Computed values

crystal  symmetry  case  method  remark  result
orthorhombic MnCr6Al6  Immm  cell parameters taken from MnCr6Ga6  DFT-PBEsol  doubtful  near-E_F spin polarization 8.42 %
double perovskite LiLa2TaO6  -  -  MACE-MPA-0 (machine-learned potential)  -  isotropic shear modulus μ (Hill approximation) 51.11 GPa; E_VRH 130.5 GPa; ν_VRH 0.276; longitudinal acoustic velocity (polycrystalline average) 4.858 km s⁻¹; polycrystalline transverse sound velocity 2.701 km s⁻¹; Debye temperature Θ_D from the average sound velocity 377.9 K
hexagonal La3CuPbS7  P6_3  -  DFT-PBEsol  -  heat of formation -1.49 eV per atom
trigonal Ca6SO2Cl6  P-31m  -  r2SCAN+D3(BJ)  -  average volume per atom 22.4 Å3/atom